First-principles data

polar orthorhombic HfO₂ in Pca2₁, substitutional Si impurity at the Hf site, charge +1, spin 1/2, about C1 symmetry, nucleus: Hf with 7 O at 2.00 to 2.72 Å, 2.72 Å from the atom with the most spin / HSE (remark: the electron may be partly the host's own; the isotropic part lacks core polarization) / principal ¹⁷⁷Hf hyperfine value (smallest in size): -4.51 MHz / principal ¹⁷⁷Hf hyperfine value (middle in size): -5.05 MHz / principal ¹⁷⁷Hf hyperfine value (largest in size): -5.21 MHz